{"compound": "K4HgNp3O12", "space_group": "Im-3m", "method": "r2SCAN+U", "formation energy [eV per atom]": -2.52}
{"compound": "V2MoFe", "space_group": "P4/mmm", "method": "DFT-r2SCAN", "formation energy [eV per atom]": -0.08}
{"compound": "Cu4InAl", "space_group": "F-43m", "method": "DFT-r2SCAN", "formation energy [eV per atom]": -0.07}
{"compound": "LaInGe2", "space_group": "P4/mmm", "method": "DFT-r2SCAN", "formation energy [eV per atom]": -0.47}
{"compound": "CsTl2ClF2", "space_group": "P21/m", "method": "r2SCAN+rVV10", "formation energy [eV per atom]": -1.99}
{"compound": "Mg4SnN4", "space_group": "P-1", "method": "DFT-r2SCAN", "formation energy [eV per atom]": -0.67}
{"compound": "ZrOSe", "space_group": "P4/nmm", "method": "DFT-r2SCAN", "formation energy [eV per atom]": -2.60}
{"compound": "Na2InPuBr6", "space_group": "R3", "method": "r2SCAN+rVV10", "formation energy [eV per atom]": -1.60}